Computed values

- ordered Mg₀.₂₅Hg₀.₇₅S (R3m), +1.6% biaxial strain in the (0001) plane: r2SCAN energy relative to the unstrained structure 3.757 meV per atom, avg. in-plane stress (+ = tension) 1.516 GPa
- ZnCdSeTe (R3m): PBEsol softest optical mode frequency at q = 0 (negative if unstable) 34.91 cm^-1
- GeBi₂Se₂Te₂ (R3̄m), at 6 GPa: MS-B86bl atomic volume 25 Å3/atom
- AgSrBaP (F4̄3m): r2SCAN directional harmonic mean hole mass ⟨1/m_h*⟩⁻¹ 0.257 m0, median optical excitation energy 1.400 eV
- Ni₅CoFeMn (P4/mmm): r2SCAN (remark: doubtful: it includes the strain energy of another functional's geometry) formation energy from the elements -0.1 eV atom⁻¹
- NiFe₂B (I4̄), +4.5% uniaxial strain along [100]: PBEsol+DMFT (remark: doubtful: the cells may differ in a second way, such as a distortion that only some of them made, so their differences needn't come from the stated change) maximum PM-phase persistent d-shell moment 1.690 μ_B, max. instantaneous d moment 2.315 μ_B
- Cd3MgS2Te2 (Pmm2), -0.8% biaxial strain in the (100) plane: MS2 effective mass of electrons 0.14 m0
- Hg₂CdS₂Se (R3m): Stillinger-Weber (force field) (remark: without LO-TO splitting) ω_max(Γ) 347 cm^-1